Ta2 W3 [P4/mmm] by OFR2 -> density of states within about 0.4 eV of the Fermi level 0.603 states/eV per atom
spinel Mg₂VO₄, zirconium dopant on a vanadium site (Zr_V), 1 in 4 by DFT-r2SCAN -> density of states within about 0.4 eV of the Fermi level 0.177 states/eV per atom, spin polarisation near the Fermi level 99.97 %, net spin moment of the cell 3 μB, largest spin moment on one atom 0.891 μB
Ir1 Mg5 Pd4 [P4/mmm], platinum dopant on an iridium site (Pt_Ir), 1 in 4 by DFT-PBEsol -> density of states within about 0.4 eV of the Fermi level 0.291 states/eV per atom
C3 Nb3 Zr1 [R3m] by DFT (LDA) -> density of states within about 0.4 eV of the Fermi level 0.560 states/eV per atom
Ba2 Mn1 Pt3 Sn4 [P-4m2] by DFT-r2SCAN -> density of states within about 0.4 eV of the Fermi level 0.494 states/eV per atom, spin polarisation near the Fermi level -0.44 %, largest spin moment on one atom 4.185 μB
inverse Heusler Fe₂CoSi [F-43m] by r²SCAN-L -> density of states within about 0.4 eV of the Fermi level 0.442 states/eV per atom, spin polarisation near the Fermi level 33.59 %, largest spin moment on one atom 2.645 μB
WC-type MoN [P-6m2], Mg substituting for Mo, 1 in 27 by DFT (LDA) -> density of states within about 0.4 eV of the Fermi level 0.522 states/eV per atom
Re4 Si2 Y1 [P4₂/mnm], lead dopant on a silicon site (Pb_Si), 1 in 8 by HSE12s -> density of states within about 0.4 eV of the Fermi level 0.349 states/eV per atom
Ag1 Al1 Mg3 Pt1 Y3 [P-6] by HSEsol -> density of states within about 0.4 eV of the Fermi level 0.495 states/eV per atom
Ir1 Nb1 Ta2 [P4₂/mmc], neutral tantalum vacancy (V_Ta), 32-atom cell by r²SCAN+SOC -> density of states within about 0.4 eV of the Fermi level 0.610 states/eV per atom
Ge3 Si1 Sn1 [Cm], neutral germanium antisite on the silicon site (Ge_Si) (site 2 of 2), 30-atom cell by DFT-HSE06 -> density of states within about 0.4 eV of the Fermi level 0.025 states/eV per atom
La2Cu3AuAs4 [P-4m2], neutral La vacancy, 40-atom cell by v2-sregTM -> density of states within about 0.4 eV of the Fermi level 0.263 states/eV per atom
YNbN2 [P63/mmc], Zr substituting for Nb, 1 in 8 by DFT-PBEsol -> density of states within about 0.4 eV of the Fermi level 0.133 states/eV per atom
Au1 Cu2 Pd5 [I4/mmm], neutral interstitial carbon atom (Cᵢ), 32-atom cell by r²SCAN+rVV10+SOC -> density of states within about 0.4 eV of the Fermi level 0.707 states/eV per atom
As3 Ga3 In1 Sb1 [R3m], cadmium dopant on a gallium site (Cd_Ga) (site 1 of 3), 1 in 12 by r²SCAN+D3(BJ)+SOC -> density of states within about 0.4 eV of the Fermi level 0.080 states/eV per atom
Al1 Pd3 Sc2 [P-3m1], neutral scandium antisite on the palladium site (Sc_Pd) (next to 3 Al, 6 Pd and 5 Sc), 48-atom cell by DFT-HSE06 -> density of states within about 0.4 eV of the Fermi level 0.438 states/eV per atom